{"compound": "Ca2SnGe2", "space_group": "#127", "system": "(201) surface", "method": "r²SCAN", "surface energy γ [J/m²]": 0.65}
{"compound": "Nd3Mg4Ga4", "space_group": "#71", "method": "r²SCAN", "volume [A^3/atom]": 23.0}
{"compound": "BaIn2Te2Se2", "space_group": "#66", "method": "HSE06", "calculated minimum direct band gap [eV]": 2.44, "calculated band gap including spin-orbit coupling [eV]": 2.16}
{"compound": "RuTeSe", "space_group": "#198", "method": "r²SCAN+rVV10", "volumetric mass density [g/cc]": 8.61, "decomposition energy (negative if stable) [meV/atom]": 12, "cohesive energy of the solid [eV atom⁻¹]": 4.44}